Computed values

HISTl2 in P4mm, tetragonal
functional: DFT-PBEsol
remark: without LO-TO splitting
highest-frequency Γ mode without LO–TO splitting: 2531 cm-1